First-principles data

compound & symmetry & functional & energy of formation [eV per atom] & experiment \\
\hline
monoclinic NiAg$_2$O$_2$ & C2/m & DFT-r2SCAN & -0.61 & - \\
rhombohedral Y$_2$SrCsTe$_4$ & R$\bar{3}$m & DFT-PBE & -1.47 & - \\
orthorhombic Ti$_2$LuGe & Cmcm & DFT-r2SCAN & -0.58 & - \\
trigonal ZnSiCl & P$\bar{3}$m1 & r²SCAN+rVV10 & -0.62 & - \\
triclinic ZrS$_2$Br$_2$ & P$\bar{1}$ & HSE06+D3 & -1.34 & - \\
tetragonal ZnCo$_4$MnGe$_2$ & P4/mmm & DFT-r2SCAN & -0.13 & - \\
Cs2(HF2)I & P4/mbm & r²SCAN+rVV10 & -2.23 & - \\
orthorhombic LaPb$_4$CsF$_{12}$ & Cmmm & DFT-r2SCAN & -3.00 & - \\
Na4V2O7 & P212121 & DFT-r2SCAN & -2.43 & Na4V2O7 (hexagonal): formation enthalpy -2919 kJ/mol, or -2.327 eV/atom (298 K) \\
tetragonal Ni$_2$RbAs$_2$ & I4/mmm & DFT-r2SCAN & -0.44 & - \\
monoclinic TiPbO$_4$ & P2/c & r²SCAN+rVV10 & -2.20 & - \\
Pt2GaSn2 & P-3m1 & DFT-r2SCAN & -0.36 & - \\
orthorhombic AuCaSi & Imm2 & DFT-r2SCAN & -0.74 & - \\
monoclinic ZnBiO$_2$Cl & P2$_1$/m & r²SCAN+D4 & -1.28 & - \\
monoclinic TiUO$_5$ & C2/c & r²SCAN+rVV10 & -3.32 & - \\
orthorhombic WOS$_2$ & Pmn2$_1$ & r²SCAN+D4 & -0.75 & - \\
monoclinic ScCuSe$_2$ & C2/m & DFT-r2SCAN & -1.29 & - \\
orthorhombic PdSr$_2$As & Pmmn & DFT-r2SCAN & -0.95 & - \\
cubic PdRuGd$_2$ & Fm$\bar{3}$m & DFT-r2SCAN & -0.54 & - \\
tetragonal Rh$_2$KAs$_2$ & I4/mmm & DFT-PBE & -0.61 & - \\
Na2MgSn & P63/mmc & r²SCAN+rVV10 & -0.28 & - \\
CoSn2TaS8 & Pm & r²SCAN+rVV10 & -0.65 & - \\
trigonal CeLi$_2$As$_2$ & P$\bar{3}$m1 & r²SCAN+rVV10 & -1.12 & - \\
tetragonal RbIF$_4$ & I4/mcm & r²SCAN+rVV10 & -2.08 & - \\